crystal, symmetry, method, remark, computed energy band gap [eV]
CaGeO3 wollastonite, P-1, DD-RSH-CAM with spin-orbit coupling, -, 7.67
BiO6ScTe, #163, r2SCAN, -, 2.67
Ca5Sb2Te2, #12, HSE06, -, 1.12
lithium aluminum molybdate, #2, HSE06, -, 5.33
NbNi2ScSn2, #122, r2SCAN+rVV10, -, 0.74
BaF5Ga, #19, r2SCAN+rVV10, -, 7.13
Dy5Ru2Te2, #64, HSE06, 4f levels left out, 0.00
Ca3Nb2O8, #166, r2SCANh, -, 5.67
Ag9AlS6, #1, r2SCAN, -, 0.47
Cu3Na3P2, #166, HSE06, -, 1.00
N7Ti8, #225, r2SCAN, -, 0.00
O5Y2Zr, #62, HSE06, -, 4.61